{"compound": "•Ge≡O3 defect near the GeO₂/Ge(001) interface", "system": "3.7 Å into the amorphous GeO2 from interface 2, total charge 0, reaction: Ge-H + NH3 → Ge-NH2 + H2", "method": "r²SCAN+rVV10", "remark": "one path at one site in one model; the bonds that change differ from those named; more than one step, with one saddle converged; not checked against measurements", "forward energy barrier [eV]": 1.25}
{"compound": "Si dangling bond back-bonded to two Si and one O near the Al₂O₃/Si(001) interface", "system": "0.6 Å into the Si from interface 2, the lower (001) face of Si against Al2O3, total charge 0, reaction: Si• + HCl → Si-Cl + H", "method": "r²SCAN+rVV10", "remark": "one path at one site in one model; the released atom ends up bonded, not free; an end point may not be fully relaxed; the climb out of an intermediate well exceeds this barrier; more than one step, with one saddle converged; the path dips below its start; not checked against measurements", "forward energy barrier [eV]": 0.17}